Calculated properties

| crystal | symmetry | theory | calculated bandgap energy [eV] |
|---|---|---|---|
| Zr₈Pd | I4/mmm, no. 139 | SG4 | 0.00 |